## BiSb5Te9 (Cm)
r2SCAN+D3(BJ) results
volume: 33.1 Å³/atom

## NbW2Mo (Cmm2), (010) surface, 6.7 Å film
DFT (PBEsol) results
density of states within about 0.2 eV of the Fermi level: 0.958 states/eV per atom